Simulation summary

crystal  space group  system  functional  remark  static relative permittivity  measured
ordered Zn0.5Cd0.5P2  Pc  [010]–[001] shear strain: +3%  GGA-PBEsol  -  11.5  -
theta-aluminum(III) oxide  -  (001) plane strained biaxially by +1%  r²SCAN  -  8.5  unstrained Al2O3 (α, corundum, R-3c): static permittivity 9.8
tellurium(IV) oxide (TeO2)  Fdd2  (001) plane strained biaxially by +3%  r²SCAN  -  22.8  unstrained TeO2 (P41212): static permittivity 23.4 (single crystal, 298 K)
Sr4Mg2SbAs3  Cm  -  r²SCAN  -  14.2  -
Cd3Be4S6Se  R3m  -  r²SCAN  -  8.9  -
calcium hexafluoroplumbate(IV) (CaPbF6)  Fm-3m  P = 6 GPa  GGA-PBEsol  -  6.5  -
LaAuO3  Ama2  -  r²SCAN  -  13.6  -
Sr4H3F5  P-43m  -  GGA-PBEsol  -  7.8  -
Sb2Ge2O7  C2/m  P = 12 GPa  r²SCAN  -  35.5  -
stannic sulfide (SnS2)  I-42d  -  r²SCAN  -  8.5  SnS2 (P-3m1): static permittivity 6.2 (along c, infrared reflectivity)
Zn3SeTe2  P63mc  -  GGA-PBEsol  doubtful  11.1  -
ordered Ge0.25Si0.75C  P-4m2  under uniaxial strain of -1.5% in the [001] direction  r²SCAN  -  10.0  -